First-principles data

Crystal & Space group & Case & Theory & Remark & Result \\
\hline
CaI2 & P-3m1 & - & r2SCAN+rVV10 & - & closest Ca–I contact distance 3.13 angstrom \\
rhombohedral scandium(III) fluoride & R$\bar{3}$c, no. 167 & p-type conduction & HSE06 with spin–orbit coupling & The holes are so heavy that they may hop rather than move in bands, which the calculation assumes & Seebeck coefficient (1e+18 cm⁻³ doping, 600 K) 885 μV/K; Seebeck coefficient (1e+19 cm⁻³ doping, 600 K) 687 μV/K; Seebeck coefficient (1e+20 cm⁻³ doping, 600 K) 488 μV/K; Seebeck coefficient (1e+21 cm⁻³ doping, 600 K) 289 μV/K \\